Computed values

formula & case & functional & remark & result \\
\hline
180° polarization domain wall on the (010) plane of orthorhombic HfO$_{2}$ (space group No. 29, Pca2_1) & with the tetragonal pattern reversed and the polar layers in register, which is locally Pbca, at -3% biaxial strain across the polar axis & r2SCAN+rVV10 & not checked against measurements & wall energy -100.6 mJ/m²; areal energy barrier for the whole domain wall to move by one step, oxygen not leaving its cation tetrahedron 483.4 mJ/m²; E$_{crit}$ for rigid DW motion (0 K, O remaining in its cation tetrahedron) 29 MV/cm; difference in polarization between the two sides of the wall, O staying in its cation tetrahedron 126.9 μC/cm²; excess thickness due to the domain wall -4 pm \\
180° polarization domain wall on the (110) plane of orthorhombic ZrO$_{2}$ (space group No. 29, Pca2_1) & with the tetragonal pattern kept and the polar layers in register & r2SCAN+rVV10 & not checked against measurements & wall energy 286 mJ/m²; areal energy barrier for the whole domain wall to move by one step, oxygen not leaving its cation tetrahedron 36.2 mJ/m²; difference in polarization between the two sides of the wall, O staying in its cation tetrahedron 107.4 μC/cm²; excess thickness due to the domain wall 2 pm \\
the 180° domain wall on (010) in polar orthorhombic (Pca21) Hf0.5Zr0.5O2 & with the tetragonal pattern reversed and the polar layers in register, which is locally Pbca, cations ordered in planes that alternate along c, at +2% biaxial strain across the polar axis & r2SCAN+rVV10 & not checked against measurements & wall energy 17.3 mJ/m²; areal energy barrier for the whole domain wall to move by one step, oxygen not leaving its cation tetrahedron 572.9 mJ/m²; E$_{crit}$ for rigid DW motion (0 K, O remaining in its cation tetrahedron) 54 MV/cm; difference in polarization between the two sides of the wall, O staying in its cation tetrahedron 92.3 μC/cm²; excess thickness due to the domain wall -4 pm \\